Relaxed structures from a DFT study of interstitial Ti in Al7BN8 (Cm)

They can include metastable forms and reference structures, such as a clean host or a free molecule. Learned potentials proposed many of the starting structures, and made any amorphous part.

A periodic cell (Al42B6N48Ti, charge +4), relaxed in DD-RSH-CAM with forces of up to 0.12 eV/Å left:
97
Lattice="9.7657 0 0.0055 4.8829 -9.1373 0.0027 -0.0177 0 -10.5579" pbc="T T T"
Al 9.857 -9.078 -10.55
Al 9.73 -6.058 -10.545
N 12.87 -6.114 -10.549
Al 9.72 -0.003 -10.537
N 8.082 -3.044 -10.39
Al 2.601 -4.523 -9.852
Al 7.249 -4.655 -9.794
Al 2.584 -1.533 -9.849
N 5.421 -4.537 -9.672
N 5.398 -1.528 -9.665
Al 7.229 -1.488 -9.703
Al 7.336 -7.651 -9.636
N 5.457 -7.648 -9.601
Al 12.216 -7.564 -9.617
N 10.334 -7.546 -9.593
N 10.42 -4.519 -9.624
N 10.388 -1.529 -9.616
Ti 8.887 -3.17 -8.404
N 7.975 -4.63 -8.021
N 2.99 -4.508 -8.008
N 2.951 -1.563 -8.003
Al 10.887 -4.797 -7.851
Al 4.897 -4.544 -7.892
Al 4.839 -1.491 -7.898
Al 1.078 -1.321 -7.854
Al 9.794 -7.665 -7.834
Al 4.926 -7.538 -7.839
N 7.728 -1.765 -7.756
N 7.895 -7.686 -7.716
N 12.79 -7.571 -7.705
N 10.435 -3.063 -7.097
N 5.505 -6.014 -7.002
Al 7.352 -6.023 -6.974
Al 2.661 -3.042 -6.986
N 5.57 -2.995 -6.953
N 5.491 -0.042 -6.997
N 5.784 -8.936 -6.896
N 10.693 -6.3 -6.884
Al 7.335 -0.074 -6.94
B 7.272 -8.652 -6.719
B 12.165 -6.592 -6.697
B 7.028 -2.734 -6.743
N 7.858 -9.028 -5.378
N 12.751 -6.18 -5.368
N 7.765 -2.988 -5.425
Al 9.759 -9.109 -5.25
Al 4.886 -6.085 -5.259
N 7.971 -6.032 -5.254
N 3.084 -3.031 -5.252
Al 9.714 -3.022 -5.327
Al 4.947 -9.096 -5.207
Al 9.832 -6.098 -5.208
Al 4.939 -3.03 -5.169
N 7.967 -0.015 -5.229
Al 2.453 -4.547 -4.382
N 10.339 -4.519 -4.419
Al 2.453 -1.514 -4.383
N 10.342 -1.534 -4.414
Al 12.226 -7.69 -4.276
N 5.473 -7.571 -4.323
N 10.355 -7.623 -4.316
Al 7.343 -7.501 -4.301
N 5.459 -4.582 -4.346
Al 7.323 -4.567 -4.338
N 5.46 -1.473 -4.337
Al 7.327 -1.459 -4.284
Al 4.958 -4.558 -2.568
Al 9.823 -4.579 -2.623
N 3.033 -4.443 -2.57
N 3.029 -1.623 -2.573
Al 4.949 -1.508 -2.562
Al 9.831 -1.481 -2.616
N 12.788 -7.763 -2.477
Al 4.939 -7.622 -2.548
Al 9.821 -7.58 -2.545
N 7.905 -7.451 -2.509
N 7.917 -4.669 -2.506
N 7.921 -1.382 -2.471
B 2.486 -3.032 -1.852
N 10.605 -3.031 -1.851
Al 7.363 -9.108 -1.729
N 10.587 -9.113 -1.717
B 12.201 -9.106 -1.699
N 5.701 -6.091 -1.726
B 7.326 -6.122 -1.722
N 10.413 -6.054 -1.701
Al 12.248 -6.094 -1.719
N 5.583 -3.032 -1.724
Al 7.416 -3.033 -1.688
N 0.645 -0.006 -1.698
N 2.996 -3.027 -0.315
N 7.851 -6.127 -0.163
N 12.721 -9.123 -0.074
Al 4.881 -3.032 -0.06
Al 10.071 -3.022 -0.128
N 8.011 -9.096 -0.005
Al 4.984 -6.127 0.002

A periodic cell (Al42B6N48Ti, charge +3, net moment 1 μB), relaxed in DD-RSH-CAM with forces of up to 0.17 eV/Å left:
97
Lattice="9.7657 0 0.0055 4.8829 -9.1373 0.0027 -0.0177 0 -10.5579" pbc="T T T"
Al 4.901 -9.059 -10.545
N 8.088 -9.131 -10.489
Al 9.945 -9.091 -10.512
Al 5.062 -6.055 -10.514
Al 9.785 -6.087 -10.543
N 3.204 -6.013 -10.492
N 8.055 -3.004 -10.515
Al 9.94 -3.004 -10.538
Al 2.471 -4.553 -9.658
Al 7.527 -4.558 -9.692
Al 2.472 -1.454 -9.658
Al 7.526 -1.45 -9.693
N 5.524 -7.571 -9.585
Al 7.41 -7.638 -9.604
N 10.408 -7.574 -9.583
Al 12.294 -7.507 -9.601
N 10.39 -4.57 -9.647
N 10.391 -1.439 -9.647
N 5.549 -4.3 -9.466
N 5.549 -1.708 -9.466
B 5.833 -3.004 -8.672
N 8.073 -4.69 -7.913
Al 9.972 -4.617 -7.858
Al 9.972 -1.392 -7.859
N 8.073 -1.316 -7.914
N 7.935 -7.766 -7.755
Al 4.965 -7.57 -7.811
Al 9.848 -7.577 -7.809
N 12.818 -7.379 -7.751
Al 4.734 -4.708 -7.752
N 2.914 -4.645 -7.781
N 2.914 -1.361 -7.781
Al 4.735 -1.302 -7.752
N 5.504 -3.005 -7.198
Ti 7.66 -3.003 -7.089
N 10.27 -3.004 -6.964
N 5.735 -9.05 -6.946
N 10.443 -9.081 -6.946
B 7.32 -9.049 -6.934
Al 12.287 -8.989 -6.937
Al 7.405 -6.155 -6.94
N 5.56 -6.064 -6.948
N 10.618 -6.097 -6.945
B 12.203 -6.096 -6.931
Al 2.413 -3.003 -6.94
N 7.889 -9.092 -5.375
N 12.772 -6.052 -5.372
N 3.114 -3.004 -5.25
Al 5.023 -9.086 -5.199
Al 9.783 -9.071 -5.219
N 12.911 -9.091 -5.217
Al 4.9 -6.075 -5.221
N 8.029 -6.054 -5.22
Al 9.906 -6.06 -5.197
Al 4.975 -3.004 -5.215
N 7.919 -3.003 -5.134
Al 9.817 -3.004 -5.14
N 5.511 -4.541 -4.362
N 5.511 -1.467 -4.362
N 10.407 -7.6 -4.302
Al 12.286 -7.598 -4.314
N 5.524 -7.545 -4.305
Al 7.403 -7.546 -4.317
Al 7.398 -4.599 -4.267
Al 2.516 -4.51 -4.336
N 10.416 -4.525 -4.308
Al 2.516 -1.497 -4.336
N 10.415 -1.484 -4.308
Al 7.398 -1.408 -4.267
Al 4.981 -4.52 -2.578
Al 4.981 -1.489 -2.579
N 12.84 -7.697 -2.478
Al 4.993 -7.58 -2.536
Al 9.876 -7.565 -2.533
N 7.957 -7.447 -2.481
N 7.954 -4.688 -2.451
Al 9.878 -4.56 -2.533
N 3.071 -4.388 -2.498
N 3.071 -1.618 -2.498
Al 9.878 -1.448 -2.533
N 7.954 -1.319 -2.452
B 2.463 -3.003 -1.75
N 5.6 -9.079 -1.673
Al 7.436 -9.098 -1.672
N 10.628 -9.122 -1.688
B 12.272 -9.08 -1.692
B 7.39 -6.064 -1.694
N 10.483 -6.066 -1.67
N 5.745 -6.023 -1.69
Al 12.319 -6.046 -1.669
N 5.589 -3.004 -1.722
Al 7.434 -3.003 -1.69
N 10.623 -3.004 -1.731
N 12.771 -9.048 -0.115
N 7.889 -6.097 -0.118
N 2.972 -3.003 -0.11
Al 4.795 -3.004 -0.126

A periodic cell (Al42B6N48Ti, charge +2), relaxed in DD-RSH-CAM:
97
Lattice="9.7657 0 0.0055 4.8829 -9.1373 0.0027 -0.0177 0 -10.5579" pbc="T T T"
Al 4.889 -9.068 -10.54
N 8.084 -9.121 -10.491
Al 9.951 -9.109 -10.496
Al 9.772 -6.077 -10.537
N 3.201 -6.024 -10.493
Al 5.067 -6.037 -10.499
N 8.08 -3.004 -10.545
Al 9.948 -3.004 -10.54
Al 2.481 -4.556 -9.66
N 10.406 -4.568 -9.651
Al 7.492 -4.517 -9.664
Al 2.482 -1.451 -9.659
Al 7.491 -1.491 -9.664
N 10.407 -1.44 -9.651
N 5.519 -7.575 -9.586
Al 7.407 -7.626 -9.608
N 10.404 -7.57 -9.584
Al 12.291 -7.519 -9.605
N 5.527 -4.331 -9.481
N 5.527 -1.678 -9.482
B 5.991 -3.004 -8.63
N 8.11 -4.728 -7.915
Al 9.985 -4.62 -7.86
Al 9.985 -1.388 -7.861
N 8.11 -1.279 -7.917
N 7.934 -7.769 -7.753
Al 4.964 -7.564 -7.812
Al 9.846 -7.583 -7.81
Al 4.741 -4.678 -7.765
N 2.914 -4.648 -7.779
N 2.915 -1.357 -7.778
Al 4.742 -1.331 -7.764
N 12.817 -7.375 -7.749
N 5.472 -3.004 -7.161
Ti 7.626 -3.003 -7.178
N 10.441 -9.093 -6.951
N 5.558 -6.052 -6.953
N 10.286 -3.004 -6.971
N 5.741 -9.043 -6.944
B 7.323 -9.05 -6.937
Al 12.29 -8.99 -6.94
Al 7.407 -6.154 -6.943
N 10.623 -6.103 -6.942
B 12.206 -6.096 -6.934
Al 2.421 -3.003 -6.937
N 7.889 -9.093 -5.369
N 12.773 -6.052 -5.367
Al 5.02 -9.086 -5.2
Al 9.783 -9.076 -5.221
N 12.908 -9.088 -5.216
Al 4.9 -6.069 -5.224
N 8.025 -6.057 -5.218
Al 9.903 -6.06 -5.198
N 3.113 -3.004 -5.243
Al 4.986 -3.004 -5.236
Al 9.791 -3.004 -5.158
N 7.907 -3.003 -5.138
N 5.504 -4.541 -4.356
N 5.504 -1.468 -4.357
N 10.404 -7.601 -4.301
Al 12.284 -7.599 -4.311
N 5.521 -7.544 -4.304
Al 7.401 -7.546 -4.314
Al 7.393 -4.587 -4.279
Al 2.513 -4.506 -4.336
N 10.411 -4.522 -4.313
Al 2.512 -1.502 -4.336
N 10.41 -1.486 -4.313
Al 7.393 -1.421 -4.279
Al 4.98 -4.516 -2.572
Al 4.98 -1.492 -2.573
N 12.837 -7.695 -2.476
Al 4.989 -7.577 -2.531
Al 9.872 -7.569 -2.528
N 7.954 -7.45 -2.479
N 7.949 -4.689 -2.46
Al 9.872 -4.559 -2.538
N 3.069 -4.391 -2.496
N 3.068 -1.616 -2.496
Al 9.872 -1.449 -2.537
N 7.949 -1.318 -2.46
N 5.592 -9.081 -1.673
Al 7.431 -9.097 -1.667
N 10.623 -9.123 -1.685
B 12.268 -9.091 -1.684
B 7.385 -6.054 -1.686
N 10.475 -6.064 -1.67
N 5.74 -6.022 -1.687
Al 12.314 -6.048 -1.664
B 2.466 -3.004 -1.745
N 5.585 -3.004 -1.708
Al 7.433 -3.004 -1.695
N 10.627 -3.004 -1.736
N 12.762 -9.069 -0.111
N 7.88 -6.077 -0.114
N 2.978 -3.004 -0.114
Al 4.809 -3.004 -0.089

A periodic cell (Al42B6N48Ti, charge +1, net moment 1 μB), relaxed in DD-RSH-CAM:
97
Lattice="9.7657 0 0.0055 4.8829 -9.1373 0.0027 -0.0177 0 -10.5579" pbc="T T T"
Al 4.876 -9.079 -10.533
N 8.08 -9.11 -10.494
Al 9.951 -9.114 -10.491
Al 9.76 -6.066 -10.53
Al 5.067 -6.032 -10.493
N 12.963 -6.035 -10.491
Al 9.951 -3.004 -10.541
Al 2.492 -4.56 -9.661
N 10.425 -4.564 -9.661
Al 2.492 -1.447 -9.66
N 10.426 -1.444 -9.661
N 5.512 -7.579 -9.587
Al 7.403 -7.615 -9.605
N 10.396 -7.565 -9.584
Al 12.286 -7.53 -9.602
Al 7.477 -4.489 -9.63
Al 7.476 -1.519 -9.63
N 5.498 -4.348 -9.494
N 5.498 -1.66 -9.494
B 6.027 -3.003 -8.614
N 8.148 -4.826 -7.957
N 8.148 -1.18 -7.959
Al 9.973 -4.635 -7.871
Al 9.973 -1.373 -7.872
N 7.93 -7.787 -7.75
Al 4.955 -7.568 -7.81
Al 9.839 -7.578 -7.809
N 2.907 -4.651 -7.778
Al 4.737 -4.671 -7.769
N 2.907 -1.354 -7.777
Al 4.737 -1.337 -7.769
N 12.812 -7.357 -7.746
N 5.409 -3.004 -7.174
Ti 7.679 -3.003 -7.115
N 10.437 -9.092 -6.953
Al 12.292 -8.988 -6.957
Al 7.409 -6.157 -6.959
N 5.554 -6.053 -6.956
N 10.275 -3.004 -6.972
B 7.324 -9.055 -6.945
N 5.749 -9.04 -6.939
N 10.632 -6.106 -6.937
B 12.207 -6.09 -6.941
Al 2.415 -3.003 -6.943
N 7.895 -9.095 -5.364
N 12.778 -6.05 -5.361
Al 4.987 -3.004 -5.262
Al 5.019 -9.087 -5.206
Al 9.787 -9.078 -5.225
N 12.905 -9.086 -5.217
Al 4.904 -6.067 -5.228
N 8.022 -6.059 -5.22
Al 9.901 -6.059 -5.203
N 3.106 -3.004 -5.241
N 7.933 -3.004 -5.073
Al 9.803 -3.005 -5.147
N 5.504 -4.537 -4.359
N 5.504 -1.47 -4.359
N 10.404 -7.6 -4.301
Al 12.285 -7.596 -4.315
N 5.521 -7.545 -4.304
Al 7.402 -7.549 -4.317
Al 7.395 -4.59 -4.272
Al 2.518 -4.508 -4.334
N 10.419 -4.529 -4.309
Al 2.518 -1.499 -4.334
N 10.418 -1.48 -4.309
Al 7.395 -1.418 -4.273
Al 4.981 -4.515 -2.573
Al 4.981 -1.493 -2.574
N 12.835 -7.691 -2.48
Al 4.987 -7.576 -2.53
Al 9.869 -7.57 -2.527
N 7.953 -7.454 -2.482
N 7.947 -4.697 -2.459
Al 9.87 -4.56 -2.536
N 3.071 -4.393 -2.494
N 3.07 -1.615 -2.494
Al 9.87 -1.448 -2.536
N 7.947 -1.311 -2.459
N 5.588 -9.08 -1.671
Al 7.427 -9.095 -1.664
N 10.617 -9.122 -1.687
B 12.267 -9.094 -1.674
B 7.385 -6.05 -1.677
N 10.471 -6.065 -1.668
N 5.735 -6.023 -1.69
Al 12.31 -6.05 -1.661
B 2.469 -3.004 -1.742
N 5.587 -3.003 -1.709
Al 7.437 -3.004 -1.696
N 10.63 -3.004 -1.741
N 12.75 -9.079 -0.118
N 7.868 -6.066 -0.12
N 2.984 -3.004 -0.121
Al 4.815 -3.004 -0.08
N 8.111 -3.004 -0.006

A periodic cell (Al42B6N48Ti, net moment 2 μB), relaxed in DD-RSH-CAM with forces of up to 0.15 eV/Å left:
97
Lattice="9.7657 0 0.0055 4.8829 -9.1373 0.0027 -0.0177 0 -10.5579" pbc="T T T"
Al 5.007 -6.119 -10.538
Al 9.763 -6.132 -10.533
N 12.885 -6.107 -10.519
Al 4.855 -3.076 -10.55
N 8.009 -3.066 -10.532
Al 9.87 -3.051 -10.532
N 3.121 -0.027 -10.525
Al 4.993 -0.041 -10.517
Al 9.73 -0.035 -10.544
Al 2.451 -4.529 -9.84
N 5.489 -7.666 -9.667
Al 7.344 -7.672 -9.668
Al 12.247 -7.655 -9.66
N 5.566 -4.58 -9.7
Al 7.413 -4.577 -9.68
N 10.35 -7.633 -9.599
N 10.357 -4.604 -9.624
N 5.46 -1.591 -9.603
Al 7.348 -1.606 -9.625
Al 2.476 -1.503 -9.636
N 10.362 -1.522 -9.614
N 3.377 -3.867 -8.252
N 12.908 -7.961 -7.953
Al 4.989 -7.685 -7.883
Al 9.665 -7.731 -7.859
Al 5.212 -4.503 -7.909
N 7.795 -7.769 -7.805
Al 9.784 -4.606 -7.83
N 7.847 -4.475 -7.793
N 7.916 -1.798 -7.78
Al 9.813 -1.57 -7.846
Al 4.907 -1.55 -7.833
N 2.996 -1.256 -7.765
B 2.893 -4.972 -7.657
B 7.295 -9.132 -7.008
N 5.472 -6.105 -6.986
B 7.348 -3.081 -6.981
N 10.42 -3.083 -6.986
N 5.753 -3.025 -6.959
Al 7.364 -0.23 -6.975
N 0.804 -0.047 -6.987
N 5.524 -0.037 -6.977
N 10.132 -6.201 -6.948
Al 7.37 -6.128 -6.942
Al 2.464 -2.822 -6.94
Ti 12.094 -6.564 -6.758
N 7.875 -3.089 -5.371
N 2.97 -0.01 -5.377
Al 9.761 -3.09 -5.256
Al 4.862 -0.028 -5.253
Al 4.904 -6.119 -5.192
N 7.886 -6.124 -5.175
Al 9.726 -6.137 -5.152
N 3.118 -3.061 -5.248
Al 5.001 -3.067 -5.233
Al 0.101 -0.035 -5.244
N 7.975 -0.04 -5.234
N 12.82 -6.188 -4.943
N 5.483 -7.656 -4.316
N 10.349 -7.679 -4.306
Al 7.338 -7.638 -4.313
Al 2.476 -4.552 -4.301
N 5.486 -4.589 -4.321
Al 7.345 -4.61 -4.315
N 10.348 -4.59 -4.33
Al 2.484 -1.56 -4.347
N 10.369 -1.582 -4.348
N 5.49 -1.524 -4.339
Al 7.368 -1.547 -4.339
Al 12.238 -7.763 -4.176
Al 4.94 -4.572 -2.554
Al 4.952 -1.56 -2.565
Al 9.83 -1.545 -2.57
Al 4.955 -7.673 -2.543
Al 9.819 -7.641 -2.526
N 7.91 -7.512 -2.483
N 7.917 -4.732 -2.485
Al 9.834 -4.606 -2.546
N 3.021 -4.427 -2.479
N 3.035 -1.652 -2.535
N 7.917 -1.441 -2.51
N 12.802 -7.835 -2.405
N 5.701 -6.122 -1.734
B 7.342 -6.123 -1.708
N 10.437 -6.123 -1.692
Al 12.274 -6.125 -1.697
N 5.543 -3.064 -1.701
Al 7.378 -3.075 -1.688
N 10.578 -3.066 -1.728
B 2.465 -3.037 -1.73
N 0.662 -0.047 -1.698
Al 2.497 -0.032 -1.686
N 5.699 -0.04 -1.707
B 7.344 -0.05 -1.663
N 2.969 -3.006 -0.231
N 7.892 -6.132 -0.123
N 7.846 -0.07 -0.128

A periodic cell (Al42B6N48Ti, charge -1, net moment 1 μB), relaxed in DD-RSH-CAM with forces of up to 0.19 eV/Å left:
97
Lattice="9.7657 0 0.0055 4.8829 -9.1373 0.0027 -0.0177 0 -10.5579" pbc="T T T"
Al 5.007 -6.132 -10.531
Al 9.752 -6.141 -10.541
Al 4.806 -3.118 -10.501
N 7.997 -3.072 -10.522
Al 9.865 -3.06 -10.542
N 3.112 -0.06 -10.506
Al 4.984 -0.059 -10.505
Al 9.731 -0.051 -10.534
Al 2.443 -4.583 -9.779
N 5.494 -7.683 -9.659
Al 7.353 -7.691 -9.652
Al 12.251 -7.637 -9.666
N 5.57 -4.615 -9.666
Al 7.416 -4.586 -9.651
N 10.322 -4.61 -9.656
N 10.352 -7.64 -9.605
Al 2.49 -1.573 -9.604
N 5.446 -1.607 -9.599
Al 7.332 -1.614 -9.616
N 10.363 -1.538 -9.611
N 3.433 -3.601 -8.376
N 12.898 -7.912 -7.937
Al 4.993 -7.68 -7.878
Al 5.12 -4.533 -7.875
N 7.824 -7.745 -7.794
Al 9.704 -7.742 -7.849
B 2.941 -4.784 -7.759
Al 9.846 -4.603 -7.841
N 7.893 -4.472 -7.776
N 7.912 -1.78 -7.773
Al 4.86 -1.612 -7.831
Al 9.813 -1.563 -7.841
N 2.965 -1.211 -7.725
B 7.293 -9.11 -6.997
N 5.502 -6.131 -6.966
B 7.353 -3.091 -6.98
N 10.417 -3.064 -6.976
Al 7.347 -0.2 -6.971
N 5.506 -0.077 -6.979
N 0.794 -0.03 -6.979
Ti 12.185 -6.366 -6.886
N 10.221 -6.204 -6.949
Al 7.382 -6.114 -6.941
N 5.767 -3.058 -6.948
Al 2.474 -2.831 -6.928
N 7.848 -9.13 -5.354
N 7.881 -3.091 -5.353
Al 9.761 -3.086 -5.254
Al 4.857 -0.042 -5.253
Al 4.901 -6.119 -5.195
N 7.918 -6.123 -5.176
Al 9.766 -6.147 -5.162
Al 5.005 -3.074 -5.229
N 3.128 -3.027 -5.225
N 7.976 -0.055 -5.232
Al 0.096 -0.029 -5.241
N 12.81 -6.191 -4.99
N 10.344 -7.692 -4.302
N 5.482 -7.65 -4.308
Al 7.341 -7.628 -4.306
N 5.49 -4.597 -4.313
Al 7.352 -4.615 -4.313
N 10.357 -4.591 -4.339
Al 2.487 -4.546 -4.335
Al 7.366 -1.551 -4.333
N 10.365 -1.575 -4.345
Al 2.481 -1.543 -4.338
N 5.491 -1.532 -4.325
Al 12.23 -7.761 -4.218
Al 9.83 -4.614 -2.555
Al 9.819 -1.549 -2.57
Al 4.944 -7.678 -2.539
Al 9.816 -7.656 -2.526
N 7.906 -7.523 -2.472
N 7.913 -4.738 -2.481
Al 4.932 -4.58 -2.546
N 3.014 -4.44 -2.513
N 3.028 -1.65 -2.534
Al 4.943 -1.577 -2.55
N 7.907 -1.451 -2.5
N 12.79 -7.844 -2.433
N 5.701 -6.131 -1.729
B 7.339 -6.135 -1.699
N 10.429 -6.132 -1.703
Al 12.268 -6.127 -1.722
B 2.452 -3.06 -1.743
N 5.524 -3.081 -1.672
Al 7.361 -3.087 -1.672
N 10.558 -3.072 -1.748
N 0.652 -0.053 -1.692
N 5.692 -0.05 -1.698
B 7.337 -0.055 -1.666
Al 2.49 -0.048 -1.669
N 2.931 -3.052 -0.274
N 7.885 -6.148 -0.12
N 7.843 -0.072 -0.123
N 12.913 -6.127 -0.012

A periodic cell (Al42B6N48Ti, charge -2), relaxed in DD-RSH-CAM with forces of up to 0.15 eV/Å left:
97
Lattice="9.7657 0 0.0055 4.8829 -9.1373 0.0027 -0.0177 0 -10.5579" pbc="T T T"
Al 9.745 -6.152 -10.546
Al 5.001 -6.141 -10.513
N 7.994 -3.082 -10.515
Al 9.867 -3.069 -10.547
N 3.104 -0.107 -10.475
Al 4.974 -0.076 -10.499
Al 9.747 -0.071 -10.518
Al 4.767 -3.14 -10.444
Al 2.439 -4.591 -9.804
Al 12.253 -7.652 -9.687
N 10.315 -4.624 -9.677
N 5.494 -7.696 -9.647
Al 7.358 -7.721 -9.631
N 10.355 -7.65 -9.614
N 5.566 -4.639 -9.638
Al 7.411 -4.594 -9.623
N 5.453 -1.606 -9.599
Al 7.325 -1.621 -9.613
N 10.371 -1.561 -9.599
Al 2.521 -1.678 -9.53
N 3.407 -3.365 -8.525
N 12.884 -7.872 -7.944
Al 4.991 -7.666 -7.865
N 7.849 -7.729 -7.782
Al 9.732 -7.746 -7.844
B 2.989 -4.635 -7.845
Al 5.024 -4.612 -7.845
Al 9.926 -4.592 -7.838
N 7.929 -4.464 -7.765
N 7.9 -1.764 -7.775
Al 4.817 -1.659 -7.837
Al 9.807 -1.547 -7.833
N 2.945 -1.165 -7.659
B 7.293 -9.082 -6.969
N 10.277 -6.207 -6.96
Ti 12.274 -6.215 -6.967
N 5.754 -3.1 -6.958
B 7.343 -3.106 -6.996
N 10.389 -3.027 -6.959
Al 7.335 -0.174 -6.979
N 5.498 -0.101 -6.981
N 0.781 -0.009 -6.965
N 5.56 -6.168 -6.927
Al 7.41 -6.101 -6.933
Al 2.456 -2.849 -6.939
N 7.845 -9.104 -5.322
N 7.871 -3.088 -5.338
Al 9.748 -3.075 -5.251
Al 4.853 -0.046 -5.256
Al 4.923 -6.121 -5.188
N 7.946 -6.118 -5.162
Al 9.796 -6.148 -5.181
Al 5.001 -3.081 -5.239
N 3.124 -3.007 -5.22
N 7.973 -0.052 -5.236
Al 0.091 -0.02 -5.235
N 12.821 -6.168 -5.041
Al 2.489 -4.532 -4.356
N 10.353 -7.692 -4.307
Al 12.236 -7.743 -4.253
N 5.482 -7.648 -4.287
Al 7.346 -7.616 -4.287
N 5.495 -4.598 -4.301
Al 7.357 -4.613 -4.307
N 10.36 -4.587 -4.347
N 10.357 -1.565 -4.339
Al 2.475 -1.529 -4.343
N 5.486 -1.538 -4.322
Al 7.357 -1.547 -4.335
Al 9.822 -4.622 -2.564
Al 9.809 -1.552 -2.569
N 12.787 -7.847 -2.455
Al 4.942 -7.685 -2.525
Al 9.817 -7.667 -2.531
N 7.905 -7.537 -2.452
N 7.909 -4.745 -2.471
Al 4.929 -4.585 -2.535
N 3.009 -4.459 -2.544
N 3.022 -1.654 -2.544
Al 4.936 -1.594 -2.542
N 7.897 -1.456 -2.499
B 2.444 -3.075 -1.774
N 10.54 -3.08 -1.766
N 5.698 -6.14 -1.715
B 7.336 -6.148 -1.679
N 10.423 -6.14 -1.712
Al 12.261 -6.135 -1.741
Al 7.348 -3.096 -1.657
N 0.65 -0.063 -1.684
N 5.688 -0.058 -1.698
B 7.335 -0.067 -1.674
N 5.512 -3.092 -1.646
Al 2.49 -0.074 -1.642
N 2.911 -3.082 -0.341
N 7.879 -6.165 -0.108
N 7.854 -0.084 -0.131
N 12.906 -6.146 -0.039
